| formula | case | method | remark | result |
|---|---|---|---|---|
| amorphous SiO$_{2}$ with 4.1 OH/nm² | B2H6 adsorbed, 1.45 nm² slab cell, gas phase at 10 Pa | transition-state theory on optB88-vdW//r²SCAN+rVV10 | not checked against measurements; one patch of a glass that a learned potential made; the slab has a lower form | base-10 logarithm of the equilibrium fractional coverage of the intact adsorbate at 250 °C, without reactions -6.0 |
| Si(100)-(2×1), with one NH2 and one H on each dimer, and every NH2 on the same side of the row | butanethiol adsorbed, 1.18 nm² cell, gas at 10 Pa | transition-state theory on r²SCAN+rVV10 | not checked against measurements | base-10 logarithm of the equilibrium fractional coverage of the intact adsorbate at 250 °C, without reactions -8.0 |
| amorphous HfO$_{2}$ with 6.7 OH/nm² | (cyclopentadienyl)tris(dimethylamido)hafnium adsorbed on a full inhibitor layer of ethanethiol (bound by EtSH + OH* → C2H5S* + H2O; 3.3 per nm²), less one molecule per cell,, 1.19 nm² slab cell, gas phase at 10 Pa | transition-state theory on optB88-vdW//r²SCAN+rVV10 | not checked against measurements; one patch of a glass that a learned potential made; with estimated vibrations | base-10 logarithm of the equilibrium fractional coverage of the intact adsorbate at 250 °C, without reactions -1.7 |
| amorphous Al$_{2}$O$_{3}$ with 7.2 OH/nm² | (diethylamino)trimethylsilane adsorbed, 1.11 nm² slab cell, gas phase at 10 Pa | transition-state theory on optB88-vdW//r²SCAN+rVV10 | not checked against measurements; one patch of a glass that a learned potential made; the slab has a lower form | base-10 logarithm of the equilibrium fractional coverage of the intact adsorbate at 250 °C, without reactions -3.3 |
| amorphous Si$_{3}$N$_{4}$ surface with 4.3 NH$_{2}$ nm⁻² and 4.3 NH nm⁻² | dichlorobis(cyclopentadienyl)hafnium adsorbed on a full inhibitor layer of acetic acid (bound by AcOH + NH2* → C2H3O2* + NH3; 4.3 per nm²), 1.16 nm² slab cell, gas phase at 10 Pa | transition-state theory on r²SCAN+rVV10 | not checked against measurements; one patch of a glass that a learned potential made; the slab has a lower form; with estimated vibrations | base-10 logarithm of the equilibrium fractional coverage of the intact adsorbate at 250 °C, without reactions -5.8 |
| clean Cu(111) surface | SiH2I2 adsorbed on a full inhibitor layer of butanethiol (bound by BuSH → C4H9S* + ½ H2; 6.1 per nm²), 1.48 nm² slab cell, gas phase at 10 Pa | transition-state theory on rev-vdW-DF2//r²SCAN+rVV10 | not checked against measurements; with estimated vibrations | base-10 logarithm of the equilibrium fractional coverage of the intact adsorbate at 400 °C, without reactions -11.7 |
| clean TiN(100) | ZrCl4 adsorbed on a full inhibitor layer of butanethiol (bound by BuSH → C4H9S* + ½ H2; 5.6 per nm²), 1.78 nm² slab cell, gas phase at 10 Pa | transition-state theory on r²SCAN+rVV10 | not checked against measurements; the reference layer relaxed to a lower form; with estimated vibrations | base-10 logarithm of the equilibrium fractional coverage of the intact adsorbate at 250 °C, without reactions -10.0 |
| clean Ru(0001) surface | (cyclopentadienyl)trimethoxohafnium adsorbed on a full inhibitor layer of acetylacetone (enol) (bound by Hacac → C5H7O2* + ½ H2; 2.5 per nm²), 1.57 nm² slab cell, gas phase at 10 Pa | transition-state theory on rev-vdW-DF2//r²SCAN+rVV10 | not checked against measurements; with estimated vibrations | base-10 logarithm of the equilibrium fractional coverage of the intact adsorbate at 250 °C, without reactions -8.1 |
| clean Pt(111) surface | tetrakis(dimethylamido)hafnium adsorbed on a full inhibitor layer of trimethoxy(propyl)silane (bound by Si(nPr)(OMe)3 → SiC6H15O3* + ½ H2; 1.8 per nm²), less one molecule per cell,, 1.67 nm² slab cell, gas phase at 10 Pa | transition-state theory on optB88-vdW//r²SCAN+rVV10 | not checked against measurements; with estimated vibrations | base-10 logarithm of the equilibrium fractional coverage of the intact adsorbate at 250 °C, without reactions 0.0 |
| hydroxylated m-ZrO$_{2}$($\bar{1}$11) slab carrying 4.5 bridging OH per nm² | MoO2Cl2 adsorbed on a full inhibitor layer of bis(dimethylamino)dimethylsilane (bound by SiMe2(NMe2)2 + H* → SiC4H12N* + C2H7N; 2.3 per nm²), less one molecule per cell,, 1.33 nm² slab cell, gas phase at 10 Pa | transition-state theory on optB88-vdW//r²SCAN+rVV10 | not checked against measurements; with estimated vibrations | base-10 logarithm of the equilibrium fractional coverage of the intact adsorbate at 400 °C, without reactions 0.0 |
| clean Mo(110) surface | GaCl3 adsorbed on a full inhibitor layer of (dimethylamino)trimethylsilane (bound by SiMe3(NMe2) → SiC5H14N* + ½ H2; 2.0 per nm²), 1.54 nm² slab cell, gas phase at 10 Pa | transition-state theory on rev-vdW-DF2//r²SCAN+rVV10 | not checked against measurements; with estimated vibrations | base-10 logarithm of the equilibrium fractional coverage of the intact adsorbate at 250 °C, without reactions 0.0 |
| bare W(110) | H2O adsorbed on a full inhibitor layer of butylphosphonic acid (bound by BuPO3H2 → PC4H10O3* + ½ H2; 5.4 per nm²), 1.48 nm² cell, gas at 10 Pa | transition-state theory on r²SCAN+rVV10 | this method missed its lab check on layers' densities and losses | base-10 logarithm of the equilibrium fractional coverage of the intact adsorbate at 250 °C, without reactions -10.3 |